Computed values

With r²SCAN+U, we obtain for Bᵢ in tetragonal MgRu₂O₆ (space group #136) a single-atom boron binding energy in the host of 5.02 eV, a relaxation volume Ω_rel of an interstitial boron atom of 8.9 Å³ and a total magnetic moment of the cell with one extra B atom relative to the pristine cell of 1 μ_B.
Calculations on Bᵢ in Ni3P-type Ta₃Ge with r2SCAN yield a single-atom boron binding energy in the host of -0.08 eV, a relaxation volume Ω_rel of an interstitial boron atom of 6.3 Å³ and a total magnetic moment of the cell with one extra B atom relative to the pristine cell of 0.00 μ_B.
With r2SCAN, we obtain for Bᵢ in tetragonal MnNi₁₅Zn₄ (space group #123) a single-atom boron binding energy in the host of 0.74 eV, a relaxation volume Ω_rel of an interstitial boron atom of 7.7 Å³ and a total magnetic moment of the cell with one extra B atom relative to the pristine cell of -1.96 μ_B.
Calculations on Bᵢ in hexagonal Hf₂GaC (space group #194) with r2SCAN yield a single-atom boron binding energy in the host of 0.08 eV, a relaxation volume Ω_rel of an interstitial boron atom of -2.3 Å³ and a total magnetic moment of the cell with one extra B atom relative to the pristine cell of 0.00 μ_B.
Calculations on interstitial B in Fe7Co (space group Im-3m) with r2SCAN yield a single-atom boron binding energy in the host of -0.90 eV, a relaxation volume Ω_rel of an interstitial boron atom of 6.7 Å³ and a total magnetic moment of the cell with one extra B atom relative to the pristine cell of -1.47 μ_B.
With r2SCAN, we obtain for Bᵢ in tetragonal NiPt₈ (space group #139) a single-atom boron binding energy in the host of 0.27 eV, a relaxation volume Ω_rel of an interstitial boron atom of 9.7 Å³ and a total magnetic moment of the cell with one extra B atom relative to the pristine cell of -0.14 μ_B.
With r²SCAN+rVV10, we obtain for Bᵢ in monoclinic Ge₂SbTe₄ (space group #12) a single-atom boron binding energy in the host of -0.66 eV, a relaxation volume Ω_rel of an interstitial boron atom of 46.1 Å³ and a total magnetic moment of the cell with one extra B atom relative to the pristine cell of 0.00 μ_B.
With r2SCAN, we obtain for Bᵢ in tetragonal Co₉Si₄B₂ (space group #121) (remark: with the framework broken) a single-atom boron binding energy in the host of -0.36 eV.
Calculations on Bᵢ in orthorhombic CaLu₂O₄ (space group #62) with r2SCAN yield a single-atom boron binding energy in the host of -3.61 eV, a relaxation volume Ω_rel of an interstitial boron atom of 11.7 Å³ and a total magnetic moment of the cell with one extra B atom relative to the pristine cell of 1 μ_B.
With r²SCAN+rVV10, we obtain for Bᵢ in rhombohedral NaPrSe₂ (space group #166) (remark: 4f moments left out) a single-atom boron binding energy in the host of -4.02 eV, a relaxation volume Ω_rel of an interstitial boron atom of 3.9 Å³ and a total magnetic moment of the cell with one extra B atom relative to the pristine cell of 1 μ_B.
Calculations on interstitial B in TlTb5Te4 (space group I4/m) with r²SCAN+rVV10 (remark: 4f moments left out) yield a single-atom boron binding energy in the host of -2.23 eV, a relaxation volume Ω_rel of an interstitial boron atom of 13.1 Å³ and a total magnetic moment of the cell with one extra B atom relative to the pristine cell of 0.00 μ_B.
Calculations on Bᵢ in monoclinic Ba₂Hf₃O₈ (space group #12) with r2SCAN yield a single-atom boron binding energy in the host of -3.07 eV, a relaxation volume Ω_rel of an interstitial boron atom of 11.0 Å³ and a total magnetic moment of the cell with one extra B atom relative to the pristine cell of 1 μ_B.
With r2SCAN, we obtain for interstitial B in ScO (space group Pmmn) a single-atom boron binding energy in the host of -0.89 eV, a relaxation volume Ω_rel of an interstitial boron atom of 8.3 Å³ and a total magnetic moment of the cell with one extra B atom relative to the pristine cell of 1.78 μ_B.
Calculations on Bᵢ in orthorhombic HfNbC (space group #31) with r2SCAN yield a single-atom boron binding energy in the host of 0.72 eV, a relaxation volume Ω_rel of an interstitial boron atom of 2.5 Å³ and a total magnetic moment of the cell with one extra B atom relative to the pristine cell of 0.00 μ_B.
Calculations on Bᵢ in tetragonal LaMg₆Ga₂ (space group #123) with r2SCAN yield a single-atom boron binding energy in the host of -1.25 eV, a relaxation volume Ω_rel of an interstitial boron atom of 10.2 Å³ and a total magnetic moment of the cell with one extra B atom relative to the pristine cell of 0.00 μ_B.
Calculations on Bᵢ in monoclinic MgZn₂Te₃ (space group #9) with r²SCAN+rVV10 yield a single-atom boron binding energy in the host of -4.26 eV, a relaxation volume Ω_rel of an interstitial boron atom of 18.8 Å³ and a total magnetic moment of the cell with one extra B atom relative to the pristine cell of 1 μ_B.
With r2SCAN, we obtain for Bᵢ in body-centered tetragonal NbO₂ (space group #88) a single-atom boron binding energy in the host of -1.58 eV, a relaxation volume Ω_rel of an interstitial boron atom of 7.3 Å³ and a total magnetic moment of the cell with one extra B atom relative to the pristine cell of 2.99 μ_B.
Calculations on Bᵢ in cubic CdZn₃Te₄ (space group #215) with r²SCAN+rVV10 (remark: with the framework broken) yield a single-atom boron binding energy in the host of -4.11 eV.
Calculations on Bᵢ in tetragonal Hf₃Sn (space group #139) with r2SCAN yield a single-atom boron binding energy in the host of -0.01 eV, a relaxation volume Ω_rel of an interstitial boron atom of 8.6 Å³ and a total magnetic moment of the cell with one extra B atom relative to the pristine cell of 0.00 μ_B.
With r²SCAN+rVV10, we obtain for Bᵢ in monoclinic Zn₂Sn₂Sb₃P (space group #5) a single-atom boron binding energy in the host of -2.59 eV, a relaxation volume Ω_rel of an interstitial boron atom of 19.1 Å³ and a total magnetic moment of the cell with one extra B atom relative to the pristine cell of 1 μ_B.
With r2SCAN, we obtain for Bᵢ in anti-bixbyite Zn₃N₂ (remark: may include the filling of a band) a single-atom boron binding energy in the host of -1.51 eV.
Calculations on Bᵢ in hexagonal HfTiPd₆ (space group #194) with r2SCAN yield a single-atom boron binding energy in the host of -1.34 eV, a relaxation volume Ω_rel of an interstitial boron atom of 11.3 Å³ and a total magnetic moment of the cell with one extra B atom relative to the pristine cell of 0.00 μ_B.
Calculations on Bᵢ in rhombohedral Mg₆Zn₇ (space group #166) with r2SCAN yield a single-atom boron binding energy in the host of -1.92 eV, a relaxation volume Ω_rel of an interstitial boron atom of 9.9 Å³ and a total magnetic moment of the cell with one extra B atom relative to the pristine cell of 0.00 μ_B.
Calculations on Bᵢ in scheelite-type YVO₄ with r2SCAN (remark: with the framework broken) yield a single-atom boron binding energy in the host of -0.03 eV.